crystal, symmetry, system, functional, remark, result
CaSnC₂O₆, R3̄, -, SCAN, -, median photon energy hν for optical transitions 7.811 eV
Sr2NiPt3Si4, P-4m2, -, r2SCAN+rVV10, -, E_form -0.9 eV per atom
Ca₃Au₂AgTl₃, P6̄2m, -, SCAN, doubtful, density of states within about 0.2 eV of the Fermi energy 0.506 states/eV per atom
Cu₄Ag₂Al₉, P1̄, -, PET-MAD-S 1.6 (machine-learned potential), -, Hill shear modulus 37.98 GPa; VRH-averaged elastic modulus E 100.9 GPa; total-energy difference E − E(ordered C2) -0.572 meV atom⁻¹; Voigt-Reuss-Hill Poisson ratio ν_VRH 0.328; polycrystalline longitudinal elastic wave velocity v_l 5.263 km s⁻¹; isotropic aggregate V_S 2.662 km s⁻¹
Ta₂Cr, I4/mmm, -, AM05, -, density of states within about 0.2 eV of the Fermi energy 1.160 states/eV per atom; average v_F 3.805 10⁵ m/s
Li2C2N2TeSe, P3m1, -, GGA-PBEsol, -, E_form -0.1 eV per atom
TlInO2, Ima2, -, HSE06 hybrid DFT, -, mean atomic volume 19 Å3/atom
Y₂Cu₄Pb₅, I4/mmm, -, PET-OMAD-S (machine-learned potential), doubtful: the cell is unstable against strain in DFT, second-order elastic constant C11 96.99 GPa; second-order elastic constant C12 43.37 GPa; second-order elastic constant C13 43.94 GPa; second-order elastic constant C33 95.06 GPa; second-order elastic constant C44 -11.92 GPa
MgAu₂Ga, Fm3̄m, -, GGA-PBEsol, -, second-order elastic constant C44 34.75 GPa; Voigt-Reuss-Hill Poisson ratio ν_VRH 0.445
BaZnAlGa₂, Imm2, -, HSE06 hybrid DFT, -, mean atomic volume 22 Å3/atom
Nb2MoRu4Ag, P4/mmm, -, r2SCAN meta-GGA, -, density of states within about 0.2 eV of the Fermi energy 0.751 states/eV per atom
Ta2Ru4CoNi, P4/mmm, -3% uniaxial strain along [001], r2SCAN meta-GGA, -, mean atomic volume 14 Å3/atom